1. Ti₂W₈Mn₅ [P4₂/mnm]: r²SCAN (remark: the magnetic order is undecided) largest atomic moment 2.69 μB, magnetisation 0.11 T, size of the spin polarisation at Fermi level 27 %, lead of parallel spins over the best other order -134 meV per magnetic atom
2. Re3Se4F [C2/m], (110) surface: r²SCAN+rVV10 ionization energy 6.04 eV
3. PtWCl₆ [P-1]: r²SCAN+rVV10 calculated least direct gap 0.45 eV
4. Ba₃Nb₅O₁₅ [P4/mbm]: r²SCAN net magnetic moment 0.00 μB/atom
5. Li₅MgAl₃TiF₂₀ [Cmm2]: derived from DFT (r²SCAN) band gap of the r2SCAN run from which G0W0 starts 4.78 eV
6. MgZrSe3 [P21/m]: r²SCAN+rVV10 density 4.96 g/cm³, energy above competing phases 15 meV/atom, cohesive energy 4.70 eV/atom
7. HfMnZn₂ [Pmn2₁]: r²SCAN volume 15.8 Å³/atom
8. maghrebite (MgAl₂(AsO₄)₂(OH)₂·8H₂O): derived from the RPA on the volume (on r²SCAN's orbitals) density by the RPA 2.52 g/cm³; vs measured: density = 2.46 g/cm³ (maghrebite, triclinic, X-ray density from cell)